1. B2 La5 N4 O2 (P-1), point defect S_O, 1 out of 4: r2SCAN+D3(BJ) density of states within about 0.4 eV of the Fermi level 0.241 states/eV per atom
2. As1 Mn1 Rb1 (P4/nmm), point defect V_Rb^0, supercell of 24 atoms: HSE06 density of states within about 0.4 eV of the Fermi level 0.279 states/eV per atom, net spin moment of the cell 0.000 μB, largest spin moment on one atom 4.084 μB
3. Hf3 N2 Ti1 (Amm2), point defect V_Hf^0 (site 1 of 2), supercell of 24 atoms: LDA density of states within about 0.4 eV of the Fermi level 0.570 states/eV per atom
4. B2 F8 V1 (C2/m), point defect O_F (site 3 of 3), with 12.5% oxygen: HSE12s (remark: doubtful) theoretical widest gap near the Fermi level 4.862 eV